Computed values

| Formula | Symmetry | Functional | rms atomic displacement of copper per Cartesian direction at 0 K [angstrom] | rms atomic displacement of niobium per Cartesian direction at 0 K [angstrom] | rms atomic displacement of tellurium per Cartesian direction at 0 K [angstrom] | rms atomic displacement of selenium per Cartesian direction at 0 K [angstrom] |
|---|---|---|---|---|---|---|
| Cu3NbTe2Se2 | Cmm2 | r²SCAN+rVV10 | 0.049 | 0.035 | 0.038 | 0.042 |